Task: estimate the rev-vdW-DF2 result for SiCl₃N(CH₃)₂* decomposition to SiCl₂N(CH₃)₂* + Cl* on the Si termination of C49-TiSi₂(021) in the a < c < b cell setting.
Answer: stretched Si-Cl bond length in the TS geometry (bond breaking) 2.24 Å, imaginary frequency of the transition state (magnitude, rigid slab) 114 cm-1, transition-state net Bader charge of the adsorbate -0.39 e and ZPE difference between transition state and initial state -0.01 eV